1. Zn2Sc3Y3N2 [R-3m], SL with (m, n) = (1, 1): HSE06 theoretical band gap 0.0 eV
2. ordered Ba0.5Sr0.5CdSb2 [P4mm], SL with (m, n) = (1, 1): HSE06 theoretical band gap 0.0 eV
3. PtNiCo2Hf4 [P-1], SL with (m, n) = (2, 2): PBEsol+DMFT theoretical band gap 0.0 eV
4. Ta2NiRh [Pmm2], 1 + 1 superlattice: HSE06 theoretical band gap 0.0 eV
5. LuGdO3 [P-3m1], SL with (m, n) = (2, 2): HSE06 theoretical band gap 5.7 eV
6. AuKCl4 [C2/c]: DD-PBE0 theoretical band gap 4.5 eV
7. ordered BaMo0.5W0.5O4 [I-4], SL with (m, n) = (1, 1): LDA theoretical band gap 4.2 eV
8. Ni2MnNb [I4/mmm]: PBEsol+DMFT theoretical band gap 0.0 eV
9. Rh2SnSiS2 [P-1], 4 + 4 superlattice: PBEsol (remark: doubtful: so small a gap may close between the k-points) theoretical band gap 0.1 eV
10. MgZnPd6Cu4 [P-3m1], 1 + 1 superlattice: LAK theoretical band gap 0.0 eV
11. In2O, sheet, two layers, turned 180°, In over a deeper In: r2SCAN+D3(BJ) theoretical band gap 0.0 eV
12. PtTaSe3Te [P3m1]: HSE06+D3(BJ) theoretical band gap 0.0 eV